DFT results

| Crystal | Case | Method | Remark | Molecular adsorption energy (negative if bound) [eV] |
|---|---|---|---|---|
| amorphous SiO<sub>2</sub> surface bearing 4.1 OH groups per nm² | MoO2Cl2 adsorbed on a full inhibitor layer of trimethoxy(propyl)silane (bound by Si(nPr)(OMe)3 + H* → SiC5H13O2* + CH4O; 2.8 per nm²), surface cell area 1.45 nm² | HSE06-D3(BJ)//r2SCAN+rVV10 | not checked against measurements; one patch of a glass that a learned potential made; the slab has a lower form | -0.48 |
| bare W(110) | tetrakis(dimethylamido)molybdenum adsorbed, 1.13 nm² cell | RPBE//r2SCAN+rVV10 | not checked against measurements; a lower, reacted state exists; the adsorbed molecule has a nearly broken bond | -0.71 |
| amorphous Si3N4 with 4.3 NH2 and 4.3 NH per nm² | acetylacetone (enol) adsorbed, 1.16 nm² cell | HSE06-D3(BJ)//r2SCAN+rVV10 | not checked against measurements; one patch of a glass that a learned potential made; the slab has a lower form | -0.76 |
| bare Ru(0001) surface | tricarbonyl(trimethylenemethane)ruthenium adsorbed on a full inhibitor layer of hexanethiol (bound by HexSH → C6H13S* + ½ H2; 5.7 per nm²), surface cell area 1.57 nm² | rev-vdW-DF2//r2SCAN+rVV10 | not checked against measurements | -0.25 |